{"formula": "C in place of one Ru atom 4.2 Å below the Al/Ru-terminated RuAl(110) surface", "case": "C relaxes off the site", "xc": "rev-vdW-DF2", "C z-coordinate relative to the top atoms of the clean slab (positive towards vacuum) [Å]": -3.08, "deviation of the carbon atom from the regular lattice position [Å]": 2.19, "distance between C and the closest Ru atom [Å]": 1.94, "distance between C and the closest Al atom [Å]": 1.94, "C Bader charge [e]": -1.39, "largest host-lattice atomic displacement u_max [Å]": 0.55}